amorphous Al2O3 with 7.2 OH groups/nm², surface Al atom (bonded to 5 O, and to O of the adsorbate; 2.0 Å below the adsorbate-free surface's top heavy atom) beside intact adsorbed Ti(OiPr)4, areal coverage of 0.45 per square nanometer | r2SCAN ΔSCF on r2SCAN+rVV10 geometries (remark: its lab check passed, but had no case like this; one small patch, and a learned potential made the glass; the surface is metastable, as it has a lower form; a bond of the surface opens) | Al 2p3/2 chemical shift referenced to the substrate's own Al 2p3/2 line: 0.61 eV | ΔBE_initial(Al 2p3/2) vs. substrate peak: 0.64 eV | final-state term of ΔE_B(Al 2p3/2) relative to the substrate peak: -0.03 eV
(0001)-oriented AlN with three-quarters of a monolayer of fluorine atoms, referenced to the topmost aluminum layer, surface Al atom (bonded to 3 N, and to Cl of the adsorbate; 1.7 Å below the adsorbate-free surface's top heavy atom; one of 2 alike) beside intact adsorbed ZrCl4, areal coverage of 1.00 per square nanometer | PBEsol ΔSCF on r2SCAN+rVV10 geometries (remark: its lab check passed, but had no case like this; the slab has an unscreened polarization field; the slab's own field lowers the top's lines by roughly 0.55 eV against the substrate's; a bond of the surface opens) | Al 2p3/2 chemical shift referenced to the substrate's own Al 2p3/2 line: 0.26 eV